First-principles data

bismuth-doped 4H-SiC (P6_3mc) containing 3.0×10²¹ cm⁻³ of substitutional Bi_C (6.25% of that sublattice), periodic array of neutral dopants, site beside 4 Si (hexagonal), at the undoped r2SCAN lattice, site symmetry 3m, no spin-orbit coupling by LAK on r2SCAN geometries (remark: not checked against measurements; another form is close in energy, and other methods may prefer it; the valence band edge is ill-defined) => theoretical mean energy of the second-lowest majority-spin impurity band in the gap (above the valence band edge) 1.25 eV, theoretical bottom of the second-lowest majority-spin impurity band in the gap (above the valence band edge) 0.42 eV, theoretical top of the second-lowest majority-spin impurity band in the gap (above the valence band edge) 2.32 eV, filling of the second-lowest majority-spin impurity band in the gap 97 %, share on Bi of the second-lowest majority-spin impurity band in the gap 33 %, share of the second-lowest majority-spin intragap impurity band carried by the host atoms adjacent to the Bi dopant 24 %
GaN (hexagonal, P63mc) with 6.25% Ge occupancy on the N site (2.7×10²¹ cm⁻³), periodic array of neutral dopants, at the undoped r2SCAN lattice, no spin-orbit coupling by LAK on r2SCAN geometries (remark: not checked against measurements; the valence band edge is ill-defined) => theoretical mean energy of the second-lowest majority-spin impurity band in the gap (above the valence band edge) 0.91 eV, theoretical bottom of the second-lowest majority-spin impurity band in the gap (above the valence band edge) 0.62 eV, theoretical top of the second-lowest majority-spin impurity band in the gap (above the valence band edge) 1.93 eV, filling of the second-lowest majority-spin impurity band in the gap 97 %, share on Ge of the second-lowest majority-spin impurity band in the gap 31 %, share of the second-lowest majority-spin intragap impurity band carried by the host atoms adjacent to the Ge dopant 26 %
4H-SiC (P63mc) with Al on 6.25% of the C sites (3.0×10²¹ cm⁻³), periodic array of neutral dopants, site beside 4 Si (hexagonal), at the undoped r2SCAN lattice, site symmetry 3m, no spin-orbit coupling by HSE06 on r2SCAN geometries (remark: not checked against measurements; another form is close in energy, and other methods may prefer it) => theoretical mean energy of the second-lowest majority-spin impurity band in the gap (above the valence band edge) 1.35 eV, theoretical bottom of the second-lowest majority-spin impurity band in the gap (above the valence band edge) 0.98 eV, theoretical top of the second-lowest majority-spin impurity band in the gap (above the valence band edge) 2.80 eV, filling of the second-lowest majority-spin impurity band in the gap 94 %, share on Al of the second-lowest majority-spin impurity band in the gap 23 %, share of the second-lowest majority-spin intragap impurity band carried by the host atoms adjacent to the Al dopant 32 %
SnO₂ (P42/mnm) doped on the Sn site at an atomic ratio Mo/(Mo+Sn) of 6.25% (1.7×10²¹ cm⁻³), periodic array of neutral dopants, at the undoped r2SCAN lattice, no spin-orbit coupling by LAK on r2SCAN geometries (remark: not checked against measurements) => theoretical mean energy of the second-lowest majority-spin impurity band in the gap (above the valence band edge) 2.11 eV, theoretical bottom of the second-lowest majority-spin impurity band in the gap (above the valence band edge) 2.07 eV, theoretical top of the second-lowest majority-spin impurity band in the gap (above the valence band edge) 2.16 eV, filling of the second-lowest majority-spin impurity band in the gap 100 %, share on Mo of the second-lowest majority-spin impurity band in the gap 71 %, share of the second-lowest majority-spin intragap impurity band carried by the host atoms adjacent to the Mo dopant 19 %
monoclinic β-Ga₂O₃ (C2/m) with 1.67% of the Ga atoms replaced by Mo (6.3×10²⁰ cm⁻³), periodic array of neutral dopants, site beside 6 O, at the undoped r2SCAN lattice, no spin-orbit coupling by LAK on r2SCAN geometries (remark: not checked against measurements) => theoretical mean energy of the second-lowest majority-spin impurity band in the gap (above the valence band edge) 2.55 eV, theoretical bottom of the second-lowest majority-spin impurity band in the gap (above the valence band edge) 2.52 eV, theoretical top of the second-lowest majority-spin impurity band in the gap (above the valence band edge) 2.59 eV, filling of the second-lowest majority-spin impurity band in the gap 100 %, share on Mo of the second-lowest majority-spin impurity band in the gap 79 %, share of the second-lowest majority-spin intragap impurity band carried by the host atoms adjacent to the Mo dopant 15 %
monoclinic β-Ga₂O₃ (C2/m) with 2.5% of the Ga atoms replaced by Mo (9.5×10²⁰ cm⁻³), periodic array of neutral dopants, site beside 6 O, at the undoped r2SCAN lattice, no spin-orbit coupling by LAK on r2SCAN geometries (remark: not checked against measurements) => theoretical mean energy of the second-lowest majority-spin impurity band in the gap (above the valence band edge) 2.57 eV, theoretical bottom of the second-lowest majority-spin impurity band in the gap (above the valence band edge) 2.53 eV, theoretical top of the second-lowest majority-spin impurity band in the gap (above the valence band edge) 2.61 eV, filling of the second-lowest majority-spin impurity band in the gap 100 %, share on Mo of the second-lowest majority-spin impurity band in the gap 79 %, share of the second-lowest majority-spin intragap impurity band carried by the host atoms adjacent to the Mo dopant 14 %
3C-SiC crystal (F-43m) with 1.5×10²¹ indium atoms per cubic centimeter incorporated on 3.12% of its carbon sites, periodic array of neutral dopants, at the undoped r2SCAN lattice, no spin-orbit coupling by LAK on r2SCAN geometries (remark: not checked against measurements) => theoretical mean energy of the second-lowest majority-spin impurity band in the gap (above the valence band edge) 1.70 eV, theoretical bottom of the second-lowest majority-spin impurity band in the gap (above the valence band edge) 1.58 eV, theoretical top of the second-lowest majority-spin impurity band in the gap (above the valence band edge) 1.91 eV, filling of the second-lowest majority-spin impurity band in the gap 100 %, share on In of the second-lowest majority-spin impurity band in the gap 31 %, share of the second-lowest majority-spin intragap impurity band carried by the host atoms adjacent to the In dopant 25 %
Al-doped 3C-SiC (F-43m, 7.6×10²⁰ cm⁻³, 1.56% of C sites substituted), periodic array of neutral dopants, at the undoped r2SCAN lattice, no spin-orbit coupling by LAK on r2SCAN geometries (remark: not checked against measurements) => theoretical mean energy of the second-lowest majority-spin impurity band in the gap (above the valence band edge) 1.20 eV, theoretical bottom of the second-lowest majority-spin impurity band in the gap (above the valence band edge) 1.08 eV, theoretical top of the second-lowest majority-spin impurity band in the gap (above the valence band edge) 1.33 eV, filling of the second-lowest majority-spin impurity band in the gap 100 %, share on Al of the second-lowest majority-spin impurity band in the gap 20 %, share of the second-lowest majority-spin intragap impurity band carried by the host atoms adjacent to the Al dopant 29 %
GaN (P63mc) with Si on 6.25% of the N sites (2.7×10²¹ cm⁻³), periodic array of neutral dopants, at the undoped r2SCAN lattice, no spin-orbit coupling by LAK on r2SCAN geometries (remark: not checked against measurements; the valence band edge is ill-defined) => theoretical mean energy of the second-lowest majority-spin impurity band in the gap (above the valence band edge) 0.78 eV, theoretical bottom of the second-lowest majority-spin impurity band in the gap (above the valence band edge) 0.48 eV, theoretical top of the second-lowest majority-spin impurity band in the gap (above the valence band edge) 1.74 eV, filling of the second-lowest majority-spin impurity band in the gap 97 %, share on Si of the second-lowest majority-spin impurity band in the gap 24 %, share of the second-lowest majority-spin intragap impurity band carried by the host atoms adjacent to the Si dopant 28 %
3C-SiC crystal (F-43m) with 1.5×10²¹ aluminum atoms per cubic centimeter incorporated on 3.12% of its carbon sites, periodic array of neutral dopants, at the undoped r2SCAN lattice, no spin-orbit coupling by DFT-r2SCAN (remark: not checked against measurements; the valence band edge is ill-defined) => theoretical mean energy of the second-lowest majority-spin impurity band in the gap (above the valence band edge) 1.01 eV, theoretical bottom of the second-lowest majority-spin impurity band in the gap (above the valence band edge) 0.91 eV, theoretical top of the second-lowest majority-spin impurity band in the gap (above the valence band edge) 1.18 eV, filling of the second-lowest majority-spin impurity band in the gap 100 %, share on Al of the second-lowest majority-spin impurity band in the gap 19 %, share of the second-lowest majority-spin intragap impurity band carried by the host atoms adjacent to the Al dopant 28 %
GaN (hexagonal, P63mc) with 2.78% Si occupancy on the N site (1.2×10²¹ cm⁻³), periodic array of neutral dopants, at the undoped r2SCAN lattice, no spin-orbit coupling by DFT-r2SCAN (remark: not checked against measurements; the valence band edge is ill-defined) => theoretical mean energy of the second-lowest majority-spin impurity band in the gap (above the valence band edge) 0.72 eV, theoretical bottom of the second-lowest majority-spin impurity band in the gap (above the valence band edge) 0.62 eV, theoretical top of the second-lowest majority-spin impurity band in the gap (above the valence band edge) 0.960 eV, filling of the second-lowest majority-spin impurity band in the gap 100 %, share on Si of the second-lowest majority-spin impurity band in the gap 21 %, share of the second-lowest majority-spin intragap impurity band carried by the host atoms adjacent to the Si dopant 25 %